Computed values

HISS gives the (100) surface of Ga2AsSb [Pmn21] (6.2 Å film) a calculated bandgap of 0.9 eV. As measured, bulk GaAs0.5Sb0.5 (alloy, F-43m) has a band gap of 0.81 eV.
DFT-r2SCAN predicts that tetragonal MnCoZn$_{2}$ [P4mm, #99] has an a-axis lattice constant of 3.758 angstrom and a c-axis lattice parameter of 7.328 angstrom.
HSE12 predicts that the (010) surface of Ta2NbW3 [Cmmm] (13.6 Å film) has an electron work function of 4.9 eV.
DFT-r2SCAN gives a Pt dopant on a Nb site in A15 niobium-three-tin (1 of 24 replaced) a substitution energy E$_{sub}$ of -1.1 eV.
DFT-r2SCAN gives trigonal Rb$_{2}$LiAlF$_{6}$ [P-3m1, #164] a CBM effective mass of 0.53 m_e.
DFT-PBEsol predicts that the (11-20) facet of rhombohedral barium hexafluoroplumbate(IV) (BaPbF$_{6}$) [R-3, #148] (7.4 Å slab) has an E$_{vac}$ − E$_{VBM}$ of 9.3 eV.
HSE06+D3(BJ) predicts that monoclinic Ta$_{5}$NbC$_{3}$Se$_{6}$ [Cm, #8] has an average volume per atom of 16 Å³ per atom.
DFT-r2SCAN predicts that a neutral O vacancy (site 1 of 2) in Mg5NiO6 [C2/m] (36-atom cell, from the pure elements) has a defect formation energy of 6.6 eV.